Relaxed structures from a DFT study of Sc on In's site in InAl3As4 (P-43m)

They can include metastable forms and reference structures, such as a clean host or a free molecule. Learned potentials proposed many of the starting structures, and made any amorphous part.

A periodic cell (Al18As24In5Sc), relaxed in r2SCAN:
48
Lattice="-5.7807 -5.7807 5.7807 -5.7807 5.7807 5.7807 -5.7807 0 -11.5614" pbc="T T T"
As -7.281 1.503 -7.29
Al -8.661 -2.882 -5.781
In -5.774 0 -5.79
Al -8.669 2.887 -5.787
As -10.048 -4.267 -4.272
As -7.276 -1.497 -4.279
As -10.054 1.502 -4.279
Al -11.558 -2.883 -2.89
Al -5.778 -2.888 -2.893
Al -8.667 0.002 -2.893
Al -2.895 0.008 -2.899
Al -11.56 2.885 -2.889
Al -5.784 2.892 -2.895
As -7.279 -4.271 -1.5
As -10.052 -1.499 -1.506
As -4.27 -1.506 -1.51
As -13.064 1.502 -1.502
As -7.284 1.506 -1.506
As -10.05 4.275 -1.51
Al -8.669 -2.887 -0.003
In -11.558 -0.001 0
In -5.777 -0.002 -0.009
Al -8.67 2.891 -0.002
As -10.059 -4.269 1.496
As -13.068 -1.502 1.501
As -7.285 -1.497 1.498
As -10.056 1.506 1.502
As -4.276 1.504 1.497
As -7.289 4.278 1.502
Al -5.781 -2.883 2.882
Al -14.444 0.008 2.894
Al -8.671 0.002 2.887
Al -2.895 -0.003 2.891
Al -5.78 2.888 2.883
As -7.29 -4.267 4.267
As -10.06 -1.502 4.268
As -4.274 -1.504 4.275
As -7.286 1.505 4.273
As -4.277 4.274 4.274
Sc -5.783 -5.771 5.782
Al -8.676 -2.882 5.775
In -11.561 -0.004 5.779
In -5.779 0.003 5.775
Al -8.672 2.886 5.782
As -7.282 -1.5 7.28
As -10.061 1.501 7.283
As -7.286 4.27 7.286
Al -8.667 -0.002 8.665

A periodic cell (Al18As24In5Sc, charge +2), relaxed in r2SCAN with forces of up to 0.28 eV/Å left:
48
Lattice="-5.7807 -5.7807 5.7807 -5.7807 5.7807 5.7807 -5.7807 0 -11.5614" pbc="T T T"
As -6.524 -0.751 -9.968
Al -8.547 0.126 -8.692
As -7.352 1.526 -7.108
Al -8.629 -2.836 -5.922
In -11.503 -0.027 -5.788
In -5.825 -0.057 -5.732
Al -8.714 2.928 -5.678
As -7.41 -1.569 -4.248
As -10.095 1.51 -4.245
As -10.395 -4.613 -3.889
Al -2.903 -0.022 -2.957
Al -8.738 -0.003 -2.853
Al -5.813 2.882 -2.879
Al -11.446 3.027 -2.875
Al -11.707 -2.871 -2.732
As -4.335 -1.493 -1.577
As -13.061 1.528 -1.596
As -7.316 -4.27 -1.46
As -10.111 -1.509 -1.483
As -7.303 1.475 -1.506
As -10.011 4.206 -1.316
Al -8.751 -2.92 0.006
In -11.593 0.026 0.008
In -5.804 -0.021 -0.014
Al -8.632 2.796 0.086
As -7.348 -1.501 1.441
As -10.119 -4.305 1.517
As -13.085 -1.471 1.542
As -10.086 1.473 1.545
As -4.268 1.466 1.459
As -7.267 4.245 1.52
Al -5.855 -2.848 2.802
Al -5.745 2.867 2.845
Al -8.707 -0.054 2.88
Al -11.628 2.844 2.873
Al -14.423 -0.117 3.079
As -7.371 -4.243 4.181
As -4.259 -1.497 4.158
As -7.225 1.432 4.223
As -10.085 -1.519 4.279
Al -8.962 2.574 5.419
Al -8.704 -2.898 5.749
In -11.589 -0.029 5.773
As -7.244 -1.563 7.217
As -10.05 1.5 7.292
Al -8.6 -0.062 8.576
As -9.976 -1.584 9.975
Sc -11.134 0.425 11.058

A periodic cell (Al18As24In5Sc, charge -2, atomic moments summing to 0.5 μB), relaxed in r2SCAN:
48
Lattice="-5.7807 -5.7807 5.7807 -5.7807 5.7807 5.7807 -5.7807 0 -11.5614" pbc="T T T"
As -10.051 -1.513 -7.288
As -7.289 1.504 -7.294
Al -8.672 -2.905 -5.779
In -5.777 0.009 -5.797
Al -8.675 2.904 -5.8
As -10.037 -4.282 -4.27
As -7.281 -1.491 -4.285
As -10.054 1.51 -4.286
Al -11.551 -2.904 -2.907
Al -5.783 -2.882 -2.895
Al -14.452 -0.017 -2.881
Al -8.671 0.012 -2.901
Al -2.891 0.012 -2.899
Al -11.559 2.887 -2.891
As -7.28 -4.261 -1.497
As -10.053 -1.498 -1.513
As -4.268 -1.507 -1.514
As -13.062 1.493 -1.504
As -7.283 1.513 -1.508
As -10.044 4.276 -1.511
Al -8.666 -2.871 -0.001
In -11.556 -0.005 -0.001
In -5.771 0.006 -0.011
Sc -0.038 0.001 0.024
Al -8.669 2.888 0
As -10.063 -4.262 1.49
As -13.066 -1.504 1.505
As -7.275 -1.49 1.501
As -1.531 -1.527 1.532
As -10.059 1.512 1.505
As -4.276 1.506 1.503
As -7.291 4.28 1.502
Al -11.559 -2.882 2.886
Al -5.778 -2.902 2.891
Al -14.444 0.011 2.885
Al -8.661 0.014 2.888
Al -2.889 -0.004 2.881
Al -5.772 2.905 2.896
As -7.298 -4.272 4.247
As -10.053 -1.494 4.27
As -7.282 1.51 4.278
Al -8.661 -2.9 5.768
In -11.561 0.004 5.777
In -5.777 -0.017 5.776
Al -8.671 2.886 5.787
As -7.284 -1.511 7.281
As -10.053 1.49 7.289
As -10.06 -1.485 10.058

A periodic cell (Al18As24In5Sc, charge -1, atomic moments summing to 0.3 μB), relaxed in r2SCAN:
48
Lattice="-5.7807 -5.7807 5.7807 -5.7807 5.7807 5.7807 -5.7807 0 -11.5614" pbc="T T T"
As -7.284 1.499 -7.296
Al -8.682 -2.908 -5.782
In -5.776 0.001 -5.79
Al -8.668 2.884 -5.796
As -10.037 -4.282 -4.264
As -7.285 -1.497 -4.288
As -10.052 1.51 -4.279
Al -11.557 -2.909 -2.91
Al -5.783 -2.875 -2.897
Al -14.449 0 -2.884
Al -8.666 0.004 -2.895
Al -2.905 0.011 -2.905
Al -11.567 2.883 -2.893
As -7.274 -4.262 -1.495
As -15.825 -1.5 -1.509
As -10.055 -1.499 -1.514
As -4.276 -1.502 -1.509
As -13.066 1.502 -1.502
As -7.281 1.513 -1.511
As -10.048 4.278 -1.514
Al -8.666 -2.864 -0.004
In -11.553 0.001 -0.005
In -5.78 0.005 -0.006
Sc -0.014 0.005 0.01
Al -8.669 2.899 -0.004
As -10.061 -4.261 1.486
As -13.061 -1.501 1.5
As -7.275 -1.495 1.504
As -1.526 -1.518 1.514
As -10.056 1.51 1.502
As -4.276 1.508 1.501
As -7.29 4.282 1.504
Al -11.557 -2.874 2.885
Al -5.78 -2.909 2.904
Al -14.43 0.011 2.898
Al -8.669 0.002 2.885
Al -2.891 0.006 2.88
Al -5.774 2.893 2.894
As -7.303 -4.278 4.259
As -10.051 -1.498 4.275
As -4.275 -1.508 4.275
As -7.291 1.512 4.277
Al -8.659 -2.902 5.774
In -11.558 -0.003 5.777
In -5.778 0.005 5.773
Al -8.68 2.881 5.79
As -7.278 -1.504 7.275
As -10.059 1.492 7.295

A periodic cell (Al36As48In11Sc), relaxed in r2SCAN:
96
Lattice="5.7807 11.5614 5.7807 5.7807 5.7807 -11.5614 -5.7807 11.5614 -5.7807" pbc="T T T"
As 1.504 15.838 -13.066
As 4.266 24.636 -13.074
In -0.001 11.572 -11.558
Al 2.889 14.452 -11.559
In -0.001 17.349 -11.563
Al 2.89 20.231 -11.559
Sc 5.781 28.896 -11.559
As 4.279 10.054 -10.06
As -1.501 15.837 -10.06
As 4.279 15.835 -10.058
As 7.284 18.846 -10.056
As 4.281 21.616 -10.06
As 1.512 13.068 -10.049
As 1.51 18.847 -10.05
As 7.291 24.632 -10.049
Al -0.001 8.671 -8.67
Al 5.789 8.673 -8.669
Al 2.891 11.552 -8.67
Al 0.001 14.449 -8.67
Al 5.783 14.451 -8.669
Al 2.891 17.333 -8.669
Al 0.002 20.231 -8.67
Al 5.783 20.231 -8.67
Al 2.892 23.114 -8.67
Al 5.775 26.009 -8.665
As 4.268 7.292 -7.296
As 1.502 10.055 -7.281
As 7.281 10.061 -7.275
As -1.517 13.073 -7.292
As 4.266 13.073 -7.294
As 1.503 15.834 -7.283
As 7.287 15.838 -7.283
As 10.063 18.842 -7.278
As 4.266 18.853 -7.292
As 1.502 21.619 -7.281
As 7.279 21.62 -7.279
As 4.268 24.627 -7.286
Al 2.89 2.89 -5.78
In 0.001 5.791 -5.78
Al 2.89 8.668 -5.778
In -0.002 11.569 -5.781
In 5.774 11.569 -5.779
Al 8.667 14.448 -5.772
Al -2.89 14.453 -5.771
Al 2.891 14.45 -5.777
In 5.781 17.35 -5.782
In 0.001 17.351 -5.787
Al 2.888 20.232 -5.777
Al 8.67 20.233 -5.784
As 1.511 7.287 -4.268
As -1.505 10.058 -4.278
As 4.278 10.053 -4.278
As -4.282 13.061 -4.28
As 1.51 13.066 -4.269
As 7.285 13.061 -4.269
As -1.495 15.843 -4.281
As 4.279 15.839 -4.279
As 10.061 15.84 -4.278
As 1.51 18.843 -4.273
As 7.291 18.85 -4.27
As 4.281 21.619 -4.282
Al 2.89 5.771 -2.889
Al 0 8.671 -2.891
Al -2.888 11.565 -2.888
Al 2.891 11.552 -2.889
Al 0.001 14.45 -2.89
Al 5.782 14.451 -2.891
Al -2.89 17.332 -2.889
Al 2.89 17.334 -2.887
Al 8.666 17.331 -2.886
Al 0.006 20.23 -2.892
Al 2.892 23.113 -2.893
As 1.502 4.272 -1.501
As -1.514 7.291 -1.513
As 4.266 7.292 -1.513
As 1.503 10.053 -1.502
As -1.507 13.071 -1.506
As 4.268 13.072 -1.513
As 1.502 15.835 -1.499
As 7.277 15.837 -1.497
As 4.273 18.847 -1.512
As 1.501 21.62 -1.498
In -0.002 5.786 -0.001
Al 2.89 8.67 0.004
In -0.001 11.563 -0.001
In 5.778 11.569 0.001
Al 2.89 14.449 0.004
In -0.001 17.351 0
Al 2.894 20.228 -0.003
As 1.51 7.285 1.511
As 4.277 10.058 1.506
As 7.289 13.069 1.511
As 4.282 15.839 1.499
Al 2.89 11.565 2.891
Al 5.776 14.451 2.891
Al 2.89 17.332 2.891

A periodic cell (Al36As48In11Sc, charge -1, atomic moments summing to 0.3 μB), relaxed in r2SCAN:
96
Lattice="5.7807 11.5614 5.7807 5.7807 5.7807 -11.5614 -5.7807 11.5614 -5.7807" pbc="T T T"
As 1.531 18.882 -15.809
Al 2.886 17.334 -14.452
Al 2.89 23.104 -14.448
As 4.266 13.065 -13.073
As 1.494 15.826 -13.075
As 4.271 18.847 -13.068
As 4.266 24.623 -13.071
In 5.775 11.554 -11.564
Al 2.883 14.445 -11.564
In -0.007 17.338 -11.569
In 5.779 17.343 -11.56
Al 2.889 20.227 -11.555
In 5.781 23.127 -11.558
As 4.27 10.052 -10.056
As 1.509 13.063 -10.056
As 7.286 13.058 -10.052
As -1.506 15.833 -10.056
As 4.277 15.828 -10.059
As 1.506 18.838 -10.053
As 7.285 18.842 -10.052
As 4.275 21.617 -10.053
As 7.29 24.62 -10.047
Al 5.778 8.664 -8.666
Al 2.886 11.548 -8.673
Al -0.006 14.433 -8.675
Al 5.785 14.446 -8.664
Al 2.891 17.326 -8.669
Al 8.671 17.335 -8.667
Al 0.001 20.225 -8.67
Al 5.786 20.229 -8.668
Al 2.889 23.115 -8.662
Al 8.667 23.104 -8.67
Al 5.761 25.999 -8.69
As 4.258 7.279 -7.3
As 1.502 10.051 -7.285
As 7.275 10.055 -7.273
As -1.523 13.059 -7.3
As 4.266 13.066 -7.291
As 1.498 15.825 -7.287
As 7.292 15.826 -7.275
As 4.272 18.845 -7.293
As 10.03 18.873 -7.307
As 1.502 21.611 -7.28
As 7.281 21.619 -7.278
As 4.263 24.63 -7.281
Al 2.882 8.652 -5.782
In -0.01 11.557 -5.784
In 5.776 11.567 -5.77
Al -2.886 14.446 -5.779
Al 2.888 14.445 -5.775
Al 8.688 14.442 -5.757
In 0.008 17.349 -5.782
In 5.787 17.342 -5.778
Al 2.898 20.227 -5.778
Al 8.664 20.22 -5.78
In 5.77 23.121 -5.777
Al 2.884 25.995 -5.767
As 1.502 7.281 -4.267
As -1.516 10.047 -4.283
As 4.271 10.044 -4.281
As 1.506 13.057 -4.271
As 7.282 13.067 -4.259
As -1.494 15.838 -4.282
As 4.278 15.832 -4.275
As 10.092 15.84 -4.309
As 1.517 18.848 -4.274
As 7.298 18.837 -4.265
As 4.283 21.611 -4.272
Al 2.886 5.767 -2.89
Al -0.006 8.665 -2.894
Al 2.889 11.544 -2.886
Al 0.003 14.446 -2.888
Al 5.778 14.447 -2.877
Al 2.895 17.335 -2.886
Al 8.682 17.294 -2.906
Al 0.018 20.223 -2.868
Al 5.789 20.214 -2.893
Al 2.871 23.076 -2.877
As 1.503 4.27 -1.507
As 4.267 7.286 -1.51
As 1.5 10.046 -1.5
As 4.264 13.063 -1.504
As 1.506 15.835 -1.502
As 7.285 15.831 -1.493
As 4.277 18.849 -1.512
As 1.471 21.617 -1.466
Sc 0.005 0.084 0.003
Al 2.893 8.665 0.009
In 5.781 11.561 0.01
Al 2.889 14.446 0.01
In 5.778 17.339 -0.004
Al 2.868 20.217 -0.013
As 4.283 10.046 1.514
As 7.292 13.058 1.522
As 4.278 15.837 1.505
Al 5.776 14.44 2.888

A periodic cell (Al18As24In5Sc), relaxed in HSE06:
48
Lattice="-5.7807 -5.7807 5.7807 -5.7807 5.7807 5.7807 -5.7807 0 -11.5614" pbc="T T T"
As -7.282 1.503 -7.293
Sc -11.562 -5.771 -5.778
Al -8.664 -2.885 -5.78
In -5.774 -0.001 -5.792
Al -8.67 2.89 -5.79
As -10.056 -4.27 -4.279
As -7.277 -1.499 -4.279
As -10.054 1.509 -4.279
Al -11.559 -2.884 -2.892
Al -8.67 0.002 -2.897
Al -2.891 0.011 -2.896
Al -11.563 2.889 -2.892
As -7.283 -4.272 -1.503
As -10.053 -1.5 -1.505
As -4.267 -1.506 -1.512
As -13.065 1.503 -1.504
As -7.286 1.507 -1.511
As -10.048 4.275 -1.513
Al -8.669 -2.887 -0.001
In -11.561 -0.002 0.001
In -5.775 0.001 -0.012
Al -8.67 2.891 -0.002
As -10.059 -4.273 1.496
As -13.07 -1.506 1.505
As -7.282 -1.496 1.498
As -10.055 1.505 1.504
As -4.274 1.503 1.499
As -7.289 4.277 1.505
Al -11.562 -2.889 2.886
Al -5.783 -2.886 2.884
Al -14.448 0.01 2.888
Al -8.669 0.002 2.889
Al -2.891 -0.006 2.888
Al -11.559 2.892 2.888
Al -5.778 2.891 2.885
As -7.282 -4.273 4.275
As -10.06 -1.5 4.273
As -4.275 -1.504 4.275
As -7.285 1.508 4.273
As -4.283 4.279 4.28
Al -8.675 -2.886 5.774
In -11.563 0 5.781
In -5.778 0.003 5.777
Al -8.671 2.887 5.784
As -7.284 -1.502 7.279
As -10.058 1.5 7.288
As -7.281 4.276 7.278
Al -8.668 -0.005 8.669

A periodic cell (Al18As24In5Sc, charge -1, net moment 1 μB), relaxed in HSE06:
48
Lattice="-5.7807 -5.7807 5.7807 -5.7807 5.7807 5.7807 -5.7807 0 -11.5614" pbc="T T T"
As -10.054 -1.5 -7.286
As -7.281 1.497 -7.295
Al -8.692 -2.916 -5.784
In -5.772 0 -5.79
Al -8.675 2.883 -5.801
As -10.038 -4.287 -4.262
As -7.292 -1.499 -4.296
As -10.049 1.508 -4.275
Al -11.56 -2.913 -2.918
Al -5.787 -2.867 -2.897
Al -14.458 0.005 -2.878
Al -8.665 0.001 -2.892
Al -2.905 0.012 -2.905
Al -11.573 2.882 -2.899
As -7.277 -4.258 -1.496
As -15.832 -1.494 -1.504
As -10.065 -1.501 -1.517
As -4.268 -1.509 -1.506
As -13.063 1.497 -1.499
As -7.281 1.521 -1.516
As -10.053 4.273 -1.52
Al -8.666 -2.856 -0.004
In -11.551 0 0.004
In -5.782 0.003 -0.014
Al -8.67 2.902 -0.004
As -10.057 -4.257 1.486
As -13.069 -1.507 1.499
As -7.265 -1.5 1.509
As -1.514 -1.506 1.506
As -10.055 1.52 1.509
As -4.279 1.504 1.495
As -7.289 4.275 1.511
Al -11.553 -2.868 2.884
Al -5.776 -2.916 2.914
Al -14.432 0.012 2.898
Al -8.67 -0.001 2.882
Al -2.884 0.009 2.873
Al -5.767 2.89 2.898
As -7.303 -4.284 4.258
As -10.047 -1.5 4.282
As -7.294 1.511 4.27
Sc -5.789 -5.768 5.787
Al -8.65 -2.908 5.777
In -11.564 -0.004 5.778
In -5.779 0.006 5.775
Al -8.67 2.88 5.797
As -7.282 -1.497 7.279
As -10.062 1.492 7.291

A periodic cell (Al18As24In5Sc, charge +2), relaxed in HSE06:
48
Lattice="-5.7807 -5.7807 5.7807 -5.7807 5.7807 5.7807 -5.7807 0 -11.5614" pbc="T T T"
As -6.659 -0.883 -9.741
Al -8.617 0.175 -8.619
As -7.37 1.557 -7.067
Al -8.463 -2.654 -6.108
In -11.519 0.003 -5.751
In -5.807 -0.032 -5.74
Al -8.708 2.971 -5.651
As -7.387 -1.551 -4.258
As -10.083 1.533 -4.239
As -10.601 -4.816 -3.888
Al -2.889 0.016 -2.976
Al -8.73 0.01 -2.865
Al -5.806 2.893 -2.877
Al -11.716 -2.918 -2.752
Al -11.422 2.952 -2.778
As -15.727 -1.555 -1.591
As -4.327 -1.477 -1.615
As -13.032 1.482 -1.586
As -7.332 -4.262 -1.499
As -10.109 -1.527 -1.524
As -7.286 1.476 -1.508
As -9.986 4.187 -1.27
Al -8.733 -2.9 -0.015
In -11.57 -0.012 0.019
In -5.777 -0.015 -0.028
Al -8.589 2.794 0.115
As -7.314 -1.497 1.422
As -4.245 1.487 1.431
As -10.108 -4.272 1.501
As -10.06 1.452 1.538
As -7.231 4.275 1.523
As -13.082 -1.446 1.573
Al -5.814 -2.849 2.774
Al -11.613 2.833 2.841
Al -5.702 2.887 2.828
Al -8.672 -0.061 2.873
Al -14.481 -0.114 3.073
As -7.341 -4.197 4.15
As -4.3 -1.439 4.152
As -7.192 1.446 4.201
As -10.071 -1.504 4.272
Al -8.938 2.594 5.379
Al -8.678 -2.875 5.735
In -11.584 -0.002 5.74
As -7.243 -1.549 7.228
As -10.023 1.525 7.252
Al -8.615 -0.036 8.563
Sc -11.475 0.092 11.189

A periodic cell (Al18As24In5Sc, charge -2, net moment 2 μB), relaxed in HSE06:
48
Lattice="-5.7807 -5.7807 5.7807 -5.7807 5.7807 5.7807 -5.7807 0 -11.5614" pbc="T T T"
As -10.048 -1.509 -7.29
As -7.291 1.504 -7.297
Al -8.681 -2.909 -5.779
In -5.777 0.011 -5.796
Al -8.678 2.905 -5.8
As -10.045 -4.283 -4.271
As -7.285 -1.494 -4.289
As -10.055 1.511 -4.286
Al -11.556 -2.905 -2.91
Al -5.786 -2.882 -2.895
Al -14.457 -0.015 -2.875
Al -8.674 0.012 -2.902
Al -2.885 0.013 -2.893
Al -11.561 2.892 -2.896
As -7.283 -4.263 -1.499
As -10.057 -1.499 -1.513
As -4.268 -1.507 -1.514
As -13.062 1.497 -1.504
As -7.283 1.514 -1.512
As -10.046 4.276 -1.512
Al -8.665 -2.87 -0.001
In -11.558 -0.002 0
In -5.771 0.006 -0.011
Sc -0.026 -0.002 0.019
Al -8.671 2.887 -0.001
As -10.058 -4.264 1.492
As -13.067 -1.506 1.506
As -7.271 -1.494 1.504
As -1.52 -1.518 1.521
As -10.059 1.512 1.508
As -4.277 1.508 1.503
As -7.291 4.278 1.501
Al -11.556 -2.883 2.885
Al -5.775 -2.907 2.898
Al -14.451 0.013 2.881
Al -8.659 0.013 2.89
Al -2.884 -0.006 2.872
Al -5.774 2.907 2.899
As -7.29 -4.279 4.255
As -10.051 -1.495 4.274
As -7.282 1.512 4.28
Al -8.656 -2.905 5.768
In -11.561 0.006 5.779
In -5.778 -0.021 5.777
Al -8.668 2.892 5.789
As -7.289 -1.509 7.284
As -10.051 1.492 7.289
As -10.06 -1.487 10.058

A periodic cell (Al18As24In5Sc), relaxed in DD-RSH-CAM:
48
Lattice="-5.7807 -5.7807 5.7807 -5.7807 5.7807 5.7807 -5.7807 0 -11.5614" pbc="T T T"
As -7.281 1.503 -7.29
Al -8.661 -2.882 -5.781
In -5.774 0 -5.79
Al -8.669 2.887 -5.787
As -10.048 -4.267 -4.272
As -7.276 -1.497 -4.279
As -10.054 1.502 -4.279
Al -11.558 -2.883 -2.89
Al -5.778 -2.888 -2.893
Al -8.667 0.002 -2.893
Al -2.895 0.008 -2.899
Al -11.56 2.885 -2.889
Al -5.784 2.892 -2.895
As -7.279 -4.271 -1.5
As -10.052 -1.499 -1.506
As -4.27 -1.506 -1.51
As -13.064 1.502 -1.502
As -7.284 1.506 -1.506
As -10.05 4.275 -1.51
Al -8.669 -2.887 -0.003
In -11.558 -0.001 0
In -5.777 -0.002 -0.009
Al -8.67 2.891 -0.002
As -10.059 -4.269 1.496
As -13.068 -1.502 1.501
As -7.285 -1.497 1.498
As -10.056 1.506 1.502
As -4.276 1.504 1.497
As -7.289 4.278 1.502
Al -5.781 -2.883 2.882
Al -14.444 0.008 2.894
Al -8.671 0.002 2.887
Al -2.895 -0.003 2.891
Al -5.78 2.888 2.883
As -7.29 -4.267 4.267
As -10.06 -1.502 4.268
As -4.274 -1.504 4.275
As -7.286 1.505 4.273
As -4.277 4.274 4.274
Sc -5.783 -5.771 5.782
Al -8.676 -2.882 5.775
In -11.561 -0.004 5.779
In -5.779 0.003 5.775
Al -8.672 2.886 5.782
As -7.282 -1.5 7.28
As -10.061 1.501 7.283
As -7.286 4.27 7.286
Al -8.667 -0.002 8.665

A periodic cell (Al18As24In5Sc, charge -1, net moment 1 μB), relaxed in DD-RSH-CAM:
48
Lattice="-5.7807 -5.7807 5.7807 -5.7807 5.7807 5.7807 -5.7807 0 -11.5614" pbc="T T T"
As -7.282 1.497 -7.293
Al -8.691 -2.915 -5.786
In -5.771 -0.002 -5.787
Al -8.677 2.882 -5.8
As -10.042 -4.292 -4.266
As -7.294 -1.5 -4.295
As -10.048 1.508 -4.273
Al -11.562 -2.914 -2.917
Al -5.785 -2.864 -2.897
Al -14.457 0.007 -2.881
Al -8.663 0.001 -2.89
Al -2.906 0.008 -2.906
Al -11.572 2.88 -2.899
As -7.278 -4.255 -1.498
As -15.838 -1.489 -1.5
As -10.065 -1.503 -1.52
As -4.265 -1.51 -1.505
As -13.063 1.497 -1.499
As -7.282 1.523 -1.515
As -10.054 4.272 -1.522
Al -8.666 -2.854 -0.004
In -11.549 -0.002 0.004
In -5.783 0.001 -0.014
Al -8.67 2.906 -0.004
As -10.056 -4.254 1.488
As -13.072 -1.507 1.498
As -7.267 -1.501 1.511
As -1.507 -1.5 1.502
As -10.053 1.522 1.508
As -4.279 1.504 1.497
As -7.288 4.275 1.512
Al -11.554 -2.865 2.884
Al -5.776 -2.915 2.913
Al -14.432 0.009 2.9
Al -8.672 -0.001 2.881
Al -2.885 0.01 2.875
Al -5.769 2.889 2.898
As -7.299 -4.29 4.262
As -10.044 -1.503 4.282
As -4.274 -1.501 4.275
As -7.295 1.511 4.268
Sc -5.789 -5.766 5.787
Al -8.65 -2.909 5.779
In -11.565 -0.006 5.775
In -5.779 0.011 5.774
Al -8.668 2.879 5.797
As -7.282 -1.498 7.279
As -10.063 1.492 7.289

A periodic cell (Al18As24In5Sc, charge +2), relaxed in DD-RSH-CAM with forces of up to 0.11 eV/Å left:
48
Lattice="-5.7807 -5.7807 5.7807 -5.7807 5.7807 5.7807 -5.7807 0 -11.5614" pbc="T T T"
As -6.569 -0.791 -9.855
Al -8.573 0.152 -8.651
As -7.357 1.545 -7.083
Al -8.598 -2.796 -5.992
In -11.503 -0.013 -5.782
In -5.829 -0.063 -5.736
Al -8.713 2.951 -5.657
As -7.422 -1.578 -4.255
As -10.094 1.524 -4.24
As -10.475 -4.69 -3.88
Al -2.898 -0.005 -2.967
Al -8.736 0.005 -2.86
Al -5.806 2.889 -2.879
Al -11.435 3.002 -2.826
Al -11.71 -2.877 -2.733
As -15.727 -1.582 -1.606
As -4.336 -1.485 -1.603
As -13.048 1.513 -1.6
As -7.318 -4.263 -1.469
As -10.106 -1.511 -1.495
As -7.294 1.478 -1.513
As -9.992 4.195 -1.291
Al -8.749 -2.917 -0.001
In -11.583 0.019 0.008
In -5.793 -0.018 -0.025
Al -8.608 2.789 0.104
As -7.336 -1.502 1.425
As -4.255 1.471 1.446
As -10.123 -4.299 1.507
As -10.075 1.465 1.546
As -7.251 4.259 1.521
As -13.08 -1.455 1.557
Al -5.835 -2.843 2.786
Al -5.728 2.873 2.831
Al -8.69 -0.061 2.874
Al -11.628 2.841 2.857
Al -14.437 -0.114 3.086
As -4.27 -1.471 4.145
As -7.361 -4.212 4.157
As -7.21 1.436 4.204
As -10.077 -1.512 4.276
Al -8.957 2.577 5.389
Al -8.693 -2.888 5.746
In -11.579 -0.013 5.764
As -7.239 -1.556 7.216
As -10.031 1.518 7.276
Al -8.601 -0.046 8.565
Sc -11.293 0.261 11.134

A periodic cell (Al18As24In5Sc, charge -2, net moment 2 μB), relaxed in DD-RSH-CAM:
48
Lattice="-5.7807 -5.7807 5.7807 -5.7807 5.7807 5.7807 -5.7807 0 -11.5614" pbc="T T T"
As -10.049 -1.51 -7.29
As -7.292 1.504 -7.297
Al -8.68 -2.908 -5.78
In -5.776 0.01 -5.794
Al -8.678 2.904 -5.798
As -10.049 -4.286 -4.275
As -7.286 -1.496 -4.287
As -10.054 1.512 -4.285
Al -11.557 -2.905 -2.909
Al -5.785 -2.881 -2.895
Al -14.456 -0.013 -2.877
Al -8.672 0.011 -2.902
Al -2.886 0.011 -2.893
Al -11.562 2.891 -2.896
As -7.284 -4.262 -1.5
As -10.055 -1.5 -1.516
As -4.267 -1.508 -1.513
As -13.063 1.498 -1.505
As -7.284 1.515 -1.511
As -10.047 4.275 -1.514
Al -8.666 -2.87 -0.001
In -11.557 -0.003 0
In -5.772 0.005 -0.01
Sc -0.022 0 0.017
Al -8.67 2.889 -0.002
As -10.057 -4.262 1.494
As -13.069 -1.506 1.505
As -7.273 -1.495 1.505
As -1.514 -1.511 1.515
As -10.057 1.513 1.507
As -4.275 1.509 1.505
As -7.291 4.278 1.503
Al -11.557 -2.882 2.885
Al -5.776 -2.906 2.897
Al -14.45 0.011 2.882
Al -8.66 0.013 2.89
Al -2.886 -0.005 2.874
Al -5.775 2.906 2.899
As -7.286 -4.283 4.261
As -10.05 -1.498 4.272
As -7.283 1.512 4.279
Al -8.657 -2.904 5.769
In -11.562 0.004 5.777
In -5.779 -0.017 5.777
Al -8.668 2.891 5.789
As -7.289 -1.51 7.284
As -10.052 1.493 7.289
As -10.064 -1.483 10.062
